Simulation summary

crystal	symmetry	method	result
Hf2Rh2Ag	P4/mbm	r2SCAN	reflectance at 450 nm 41 %; reflectance at 550 nm 46 %; reflectance at 633 nm 48 %; reflectance at 650 nm 49 %
triclinic TiTa₃(PO₄)₆	P1	r²SCAN+U shifted to the HSE06 gap	RI at 589 nm (vibration direction 18° from b) 1.81; n(589 nm) at 37° from c 1.86; n (λ = 589 nm, E at 29° to a) 1.92
orthorhombic HfZrCo	Fmmm	r2SCAN	Zr quadrupolar coupling magnitude 39.9 MHz; highest Zr NQR frequency 10.8 MHz; Vzz(Co) -2.22 ×10²¹ V/m²; asymmetry parameter η of the Co EFG tensor 0.24; Co quadrupolar coupling magnitude 22.5 MHz; highest Co NQR frequency 4.80 MHz
MgTa5Ru6	Immm	r2SCAN	free-carrier plasma frequency 3.39 eV; root mean square (RMS) electron velocity on the Fermi surface 2.87 ×10⁵ m/s; product of resistivity and mean free path 14.0 ×10⁻¹⁶ Ω m²; plasma frequency along the direction where it is lowest 3.08 eV; largest principal plasma frequency 3.90 eV; ρ0λ along the best axis 10.8 ×10⁻¹⁶ Ω m²